Calculations on the etch step (*N)2(*NH)SnF + HF(g) + H2O(g) → (*N)2SnF2···*NH2 + H2O(g) (HF adding across the Sn-N back bond (to *NH), with H2O as the proton's relay; Sn in place of the reacting Si atom) on NH$_{2}$/NH-terminated β-Si$_{3}$N$_{4}$(0001) (6.0 NH$_{2}$/nm², 6.0 NH/nm²) (lateral cell size: 1.50 nm²) with r2SCAN+rVV10 yield a vacuum-aligned HOMO level of the starting slab of -4.54 eV, a vacuum-aligned LUMO level of the starting slab of -0.92 eV and a Δμ$_{⊥}$ per cell (initial surface → TS, outward positive) of -0.18 e Å.
With HSE06//r2SCAN+rVV10, we obtain for diamond (100) surface, initially bare with (2×1) symmetric dimers, with 1.0 × 10¹⁴ O atoms/cm² adsorbed (in-plane supercell area: 1.01 nm2) (remark: r2SCAN+rVV10 missed its lab check on level shifts; r2SCAN+rVV10's magnetism here may be an artefact) a slab VBM vs. vacuum of -6.50 eV and a LUMO level of the slab relative to vacuum of -3.91 eV.
Calculations on I-exchanged Si(111):H (one H per top Si atom) with 0.9 H per nm² converted to I (in-plane supercell area: 1.15 nm2) with r2SCAN+rVV10 (remark: this method missed its lab check on level shifts) yield a slab VBM vs. vacuum of -5.09 eV and a LUMO level of the slab relative to vacuum of -3.81 eV.
With HSE06//r2SCAN+rVV10, we obtain for hydroxylated anatase TiO$_{2}$ (001) surface, terminal OH density 4.7 nm⁻², following replacement of 3.1 OH nm⁻² by Br (in-plane supercell area: 1.28 nm2) a slab VBM vs. vacuum of -7.94 eV and a LUMO level of the slab relative to vacuum of -5.36 eV.
With r2SCAN+rVV10, we obtain for the etch step (*O)3Si(CH3) + HCl(g) → (*O)2SiCl(CH3) + *OH (HCl breaking the Si-O back bond) on α-cristobalite SiO$_{2}$(101) surface with 4.9 single silanols/nm² (lateral cell size: 1.63 nm²) a vacuum-aligned HOMO level of the starting slab of -7.98 eV, a vacuum-aligned LUMO level of the starting slab of -1.35 eV and a Δμ$_{⊥}$ per cell (initial surface → TS, outward positive) of -0.47 e Å.
With r2SCAN+rVV10, we obtain for a full inhibitor layer of (diethylamino)trimethylsilane (bound by SiMe3(NEt2) + H* → SiC3H9* + C4H11N) on amorphous HfO$_{2}$ with 6.7×10¹⁴ OH/cm² (A = 1.19 nm², θ = 2.5 molecules nm⁻²) (remark: one patch of a glass that a learned potential made) a HOMO level of the slab relative to vacuum of -5.58 eV and a slab CBM vs. vacuum of -1.20 eV.
Calculations on a full inhibitor layer of butanal (bound by butanal → C4H8O*) on Cu$_{2}$O(100) surface bearing 5.6 bridging OH groups per nm², representing the native oxide of copper (A = 1.43 nm², θ = 5.6 molecules nm⁻²) with r2SCAN+rVV10 (remark: sensitive to the site; this layer may not form) yield a HOMO level of the slab relative to vacuum of -3.80 eV and a slab CBM vs. vacuum of -3.14 eV.
With r2SCAN+rVV10, we obtain for a neutral C atom on Si's site in clean Si(001)-2×1, strained by −3.0% in its plane (computational cell spanning 2.22 nm^2) (remark: its k-points omit Γ, so the gap may be too wide) a highest occupied level of the slab (with C in the third atomic layer (between the dimer rows), relative to vacuum) of -5.29 eV, a lowest unoccupied level of the slab (with C in the third atomic layer (between the dimer rows), relative to vacuum) of -4.61 eV, a highest occupied level of the slab (with C in the fourth atomic layer (between the dimer rows), relative to vacuum) of -5.29 eV and a lowest unoccupied level of the slab (with C in the fourth atomic layer (between the dimer rows), relative to vacuum) of -4.62 eV.
Calculations on the etch step (*Ge)2GeF2 + HF(g) → (*Ge)GeF3 + *GeH (HF breaking the Ge-Ge back bond; once the site has reacted with 1 HF) on Ge(111), with one H on each top Ge atom (1.25 nm² cell) with r2SCAN+rVV10 (remark: its k-points omit Γ, so the gap may be too wide) yield a vacuum-aligned HOMO level of the starting slab of -5.20 eV and a vacuum-aligned LUMO level of the starting slab of -3.65 eV.
Calculations on (111)-oriented bixbyite In$_{2}$O$_{3}$ fluorinated to 3.4 bridging F per nm² and then covered with 2.3 adsorbed HF per nm² (in-plane supercell area: 1.78 nm2) with r2SCAN+rVV10 (remark: a rebuilt layer, which a real surface needn't reach) yield a slab VBM vs. vacuum of -7.45 eV and a LUMO level of the slab relative to vacuum of -5.57 eV.
With r2SCAN+rVV10, we obtain for the reaction GeH3SiH3(g) + H* → GeH3* + SiH4(g) (exchange with a surface group; the molecule's Ge atom gives one of its own H atoms to the leaving group, and takes the surface's) at a surface Ge atom next to Ge on H:Si(001)-2×1 (computational cell spanning 2.36 nm^2) (remark: its k-points omit Γ, so the gap may be too wide) a vacuum-referenced highest occupied level of the unreacted slab of -5.38 eV, an E$_{LUMO}$ − E$_{vac}$ of the slab before reaction of -3.39 eV, an E$_{HOMO}$ − E$_{vac}$ of the slab after the reaction step with any gaseous product removed of -5.37 eV and a slab LUMO energy relative to vacuum after the reaction step (any gaseous product removed) of -3.38 eV.
Calculations on the reaction N-AlMe2* + H → N-AlMe(CH2)* + H2 (hydrogen abstraction by a radical; following N-H* + AlMe3 → N-AlMe2* + CH4; the grafted Al is bonded to one N and one NH2 of the surface) on NH$_{2}$/H-terminated AlN(10-10) (one NH$_{2}$ per surface Al, one H per surface N) (computational cell spanning 0.93 nm^2) with r2SCAN+rVV10 yield a vacuum-referenced highest occupied level of the unreacted slab of -5.53 eV, an E$_{LUMO}$ − E$_{vac}$ of the slab before reaction of -1.35 eV and a Δμ$_{⊥}$ per cell (TS minus unreacted surface, positive toward vacuum) of -0.11 e Å.
Calculations on a MnCl$_{2}$(10-14) slab (in-plane supercell area: 1.58 nm2) with HSE06-D3(BJ)//r2SCAN+rVV10 yield a slab VBM vs. vacuum of -7.09 eV and a LUMO level of the slab relative to vacuum of -2.89 eV.
Calculations on O-substituted monolayer MoS$_{2}$ with 0.7 S atoms per nm² replaced (in-plane supercell area: 1.40 nm2) with r2SCAN+rVV10 yield a slab VBM vs. vacuum of -6.13 eV and a LUMO level of the slab relative to vacuum of -4.50 eV.
Calculations on the etch step *GaBr2 + HBr(g) → *GaBr2-Br + H (on 1 Br) (HBr splitting its H-Br bond; once the site has reacted with 2 HBr) on adsorbate-free amorphous InGaZnO$_{4}$ (at a site with one Ga that starts bonded to O at 1.86, O at 1.96, O at 2.01, O at 2.03 and Br at 2.36 Å, 1.16 nm² cell) with r2SCAN+rVV10 (remark: one patch of a glass that a learned potential made; the reference surface relaxed to a lower form; the site starts with other ligands than the equation's) yield a vacuum-aligned HOMO level of the starting slab of -6.82 eV, a vacuum-aligned LUMO level of the starting slab of -5.08 eV and a Δμ$_{⊥}$ per cell (initial surface → adsorbed products, outward positive) of 0.11 e Å.
Calculations on the etch step HBr(g) → Br (on 1 Al) + H (on 1 O) (HBr splitting its H-Br bond, starting over Al and O) on amorphous Al2O3 with 7.2 F per nm² (1.11 nm² cell) with r2SCAN+rVV10 (remark: one patch of a glass that a learned potential made; the surface is metastable, as it has a lower form) yield a vacuum-aligned HOMO level of the starting slab of -8.39 eV, a vacuum-aligned LUMO level of the starting slab of -3.91 eV and a Δμ$_{⊥}$ per cell (initial surface → TS, outward positive) of 0.00 e Å.